| compound | system | functional | remark | number of contacts from film Al to electrode N, normalized by interface area [per nm²] | min. contact length (film Al to electrode N) [Å] | average Al(film)–N(electrode) contact distance [Å] | number of contacts from film Al to electrode V, normalized by interface area [per nm²] | smallest interatomic separation between film-side Al and electrode-side V [Å] | average Al(film)–V(electrode) contact distance [Å] |
|---|---|---|---|---|---|---|---|---|---|
| a shorted capacitor of wurtzite AlN (0001) between N-ended VN(111) electrodes | 8 cation planes thick, rock-salt VN strained to fit the film, abrupt single-domain model, at the interface that the polarization points toward | r2SCAN+rVV10 | not checked against measurements; the electrode is strained by up to 5.6%; an electrode reconstructed | 12.0 | 1.90 | 1.98 | 10.3 | 2.92 | 3.06 |